DFT results

clean MgO(100) surface, F atom (bonded to B, and to Mg of the surface; one of 2 alike) of intact adsorbed BF3, adsorbed at a surface density of 0.71 × 10¹⁴ per cm² by r²SCAN ΔSCF on r²SCAN+rVV10 geometries (remark: its lab check passed, but had no case like this) -> core-level F 1s binding energy (from the vacuum level of the adsorbate-free surface, calibrated to one measured line) 691.01 eV
gas-phase protolysis Ir(CH2CHCHCH2)Cp + CH3OH → Ir(CH2CHCHCH2)(CH3O) + CpH by transition-state theory with Eckart tunneling on ωB97M-V//ωB97X-D3(BJ) (remark: this method missed its lab check on rates) -> log10 of the rate constant in cm³ molecule⁻¹ s⁻¹ (100 °C, high-pressure limit) -35.2, log10 of the rate constant in cm³ molecule⁻¹ s⁻¹ (200 °C, high-pressure limit) -30.8, log10 of the rate constant in cm³ molecule⁻¹ s⁻¹ (300 °C, high-pressure limit) -27.8, log10 of the rate constant in cm³ molecule⁻¹ s⁻¹ (400 °C, high-pressure limit) -25.7
pristine surface of amorphous Al2O3, surface O atom (bonded to 2 Al, and to B of the adsorbate; 0.2 Å above the adsorbate-free surface's top heavy atom; one of 2 alike) beside reacted BCl3 (split into BCl2 (on Al and O) and Cl (on Al)), adsorbed at a surface density of 0.90 × 10¹⁴ per cm² by r²SCAN ΔSCF on r²SCAN+rVV10 geometries (remark: its lab check passed, but had no case like this; one small patch, and a learned potential made the glass; other products may be lower) -> core-level O 1s binding energy (from the vacuum level of the adsorbate-free surface, calibrated to one measured line) 538.09 eV, core-level O 1s binding-energy shift (relative to the substrate's own line) 1.22 eV, initial-state part of the O 1s shift (relative to the substrate's own line) 0.97 eV, final-state (screening) part of the O 1s shift (relative to the substrate's own line) 0.25 eV
polar orthorhombic (Pca21) HfO2 with Ba on 6.25% of the cation sites and compensating vacancies on 3.12% of the O sites, (111) film at +2% biaxial strain, one quasi-random Hf30Ba2O62 cell, lowest unconstrained path found for polarization reversal in 32 formula units by r²SCAN (remark: not checked against measurements) -> switching barrier 51.9 meV per formula unit
(0001)-oriented β-Si3N4 covered by NH2 and NH species at respective areal densities of 6.0 and 6.0 per nm², etch step (*N)2(*NH)Si(OH) + H2O(g) + NH3(g) → (*N)(*NH)Si(OH)2 + *NH + NH3(g) (H2O breaking the Si-N back bond (to *N), with NH3 as the proton's relay), cell area 1.50 nm² by HSE06-D3(BJ)//r²SCAN+rVV10 with a ωB97M-V cluster correction (remark: not checked against measurements) -> co-adsorption energy of both molecules before reaction (negative if bound) -0.87 eV, reaction energy (from the separated reactants to the separated products) 0.96 eV, reaction energy (from the separated reactants to the adsorbed products, before desorption) 0.65 eV
w-AlN, defect pair of an Al vacancy and a N vacancy, spin-polarized, total moment 0 μB at charge state 0 and 1 μB at charge state -1 by DD-r²SCAN (remark: a lower electronic state was found; such barriers missed their lab check, and real ones can be far lower) -> classical capture barrier from the configuration-coordinate curves (electron capture at charge 0) 1.60 eV, Marcus capture barrier (electron capture at charge 0) 1.03 eV
clean monoclinic ZrO2(-111) surface, C atom (in C9H21O3Ti; bonded to 3 H and C; one of 6 alike) of reacted Ti(OiPr)4 (split into C9H21O3Ti (on O and Zr) and C3H7O (on Zr)), adsorbed at a surface density of 0.56 × 10¹⁴ per cm² by PBEsol ΔSCF on r²SCAN+rVV10 geometries (remark: its lab check passed, but had no case like this; other products may be lower) -> core-level C 1s binding energy (from the vacuum level of the adsorbate-free surface, calibrated to one measured line) 290.02 eV
a single Au adatom on bare RuAl(110) by RPBE (remark: the same calculation in r2SCAN+rVV10 missed its lab check on barriers) -> hopping diffusion barrier in the easiest direction 0.209 eV